PBE gives a (110) thin film of Al<sub>2</sub>Cu (thickness of about 8 Å, with substitution of the outermost Al by Sn) (remark: doubtful) a density of states within about 0.2 eV of the Fermi energy of 0.315 states/eV per atom.

PBEsol gives TaWGe<sub>2</sub>Si<sub>2</sub>(0 1 0) (Amm2, no. 38) (9.3 Å thick layer) a density of states within about 0.2 eV of the Fermi energy of 0.594 states/eV per atom.

PBEsol predicts that FeSb<sub>2</sub> (Pnnm, no. 58) (remark: doubtful) has a density of states within about 0.2 eV of the Fermi energy of 0.456 states/eV per atom.

r2SCAN+D3(BJ) predicts that ordered Ge<sub>2.5</sub>Si<sub>0.5</sub>C (P3m1, no. 156) has a density of states within about 0.2 eV of the Fermi energy of 0.082 states/eV per atom.

PBE+D3(BJ) predicts that a two-dimensional (2D) nanosheet of ordered W<sub>0.5</sub>Mo<sub>0.5</sub>STe (Pm, no. 6) (1-layer) has a density of states within about 0.2 eV of the Fermi energy of 0.345 states/eV per atom.

PBEsol gives AgCuS<sub>2</sub>(0 1 0) (P2<sub>1</sub>/c, no. 14) (4.8 Å thick layer) a density of states within about 0.2 eV of the Fermi energy of 0.722 states/eV per atom.

r²SCAN predicts that AuCu<sub>4</sub>Al<sub>5</sub> (Cm, no. 8) has a density of states within about 0.2 eV of the Fermi energy of 0.208 states/eV per atom.

PBE predicts that θ-TaN(11-20) (P-6m2, no. 187) (4.4 Å thick layer) has a density of states within about 0.2 eV of the Fermi energy of 1.048 states/eV per atom.

r²SCAN gives Zr<sub>2</sub>N(0 0 1) (P4<sub>2</sub>/mnm, no. 136) (6.6 Å thick layer) a density of states within about 0.2 eV of the Fermi energy of 0.791 states/eV per atom.

LDA predicts that CuAuSn(0 0 1) (I4/mmm, no. 139) (6.5 Å thick layer) has a density of states within about 0.2 eV of the Fermi energy of 0.329 states/eV per atom.

PBEsol predicts that a (110) film of MnRh (about 8 Å thick) has a density of states within about 0.2 eV of the Fermi energy of 1.057 states/eV per atom, a spin polarisation of the electronic states near the Fermi level of 38.54 % and a largest atomic spin magnetic moment of 3.705 μB.

PBE predicts that FeB-type HfSi(1 0 0) (Pnma, no. 62) (10.2 Å thick layer) has a density of states within about 0.2 eV of the Fermi energy of 0.491 states/eV per atom.

rVV10 predicts that MnP-type IrSi(0 0 1) (12.5 Å thick layer) has a density of states within about 0.2 eV of the Fermi energy of 0.467 states/eV per atom.

LDA predicts that L12 PtAu3 (Pm-3m) has a density of states within about 0.2 eV of the Fermi energy of 0.472 states/eV per atom.

LDA (VWN) gives YPb<sub>3</sub> (Pm-3m, no. 221) (remark: doubtful) a density of states within about 0.2 eV of the Fermi energy of 0.581 states/eV per atom.

LDA gives B27 TiSi(0 0 1) (9.9 Å thick layer) a density of states within about 0.2 eV of the Fermi energy of 0.879 states/eV per atom.